First-principles data

- NbTaLi2O6 [R3], zinc dopant on a lithium site (site 1 of 2), substitution level 1/8: PBE0 calculated max. energy gap near E_F 4.381 eV, calculated electronic gap between occupied and empty levels 0.000 eV, net spin magnetic moment per cell 0.996 Bohr magnetons, maximum atom-resolved spin moment 0.222 Bohr magnetons
- In2GeSiO7 [Cm], magnesium dopant on an indium site, x_Mg = 16.7%: HSE06@PBE calculated max. energy gap near E_F 3.210 eV, calculated electronic gap between occupied and empty levels 1.056 eV, net spin magnetic moment per cell 0.998 Bohr magnetons, maximum atom-resolved spin moment 0.180 Bohr magnetons
- SiGe5N8 [I-4], S substituting for N (next to 2 Ge and 1 Si), 12.5% S: r2SCAN calculated max. energy gap near E_F 0.941 eV, calculated electronic gap between occupied and empty levels 0.000 eV
- lithium hafnate [C2/m], niobium dopant on a hafnium site, x_Nb = 25%: PBE calculated max. energy gap near E_F 3.245 eV, calculated electronic gap between occupied and empty levels 0.000 eV
- wurtzite aluminum nitride: HSE06@PBE calculated max. energy gap near E_F 5.621 eV, calculated electronic gap between occupied and empty levels 5.621 eV [measured: band gap = 6.1 eV (direct)]
- Pb2HfTiO6 [Pmm2], neutral Ti-on-Pb antisite, 30-atom cell: PBEsol calculated max. energy gap near E_F 2.024 eV, calculated electronic gap between occupied and empty levels 0.103 eV
- AgCu7O4 [P2/m], neutral Cu vacancy (site 3 of 4), 24-atom cell: PBEsol calculated max. energy gap near E_F 0.512 eV, calculated electronic gap between occupied and empty levels 0.000 eV
- ZnCd2MgTe4 [I-4], bismuth dopant on a tellurium site, x_Bi = 25%: LDA calculated max. energy gap near E_F 0.528 eV, calculated electronic gap between occupied and empty levels 0.000 eV
- W2Mo2SSe7 [Pm]: r²SCAN+D3(BJ) calculated max. energy gap near E_F 0.999 eV, calculated electronic gap between occupied and empty levels 0.999 eV
- VTiO3 [R3c], lead dopant on a vanadium site, x_Pb = 25%: r2SCAN (remark: not the ground state) calculated max. energy gap near E_F 0.284 eV, calculated electronic gap between occupied and empty levels 0.284 eV
- SnGeSi2O8 [Cmmm]: HSE06@PBE calculated max. energy gap near E_F 4.469 eV, calculated electronic gap between occupied and empty levels 4.469 eV
- Al4SeS3 [P3m1], neutral Al vacancy (site 3 of 4), 32-atom cell: PBE+D3(BJ) calculated max. energy gap near E_F 0.856 eV, calculated electronic gap between occupied and empty levels 0.000 eV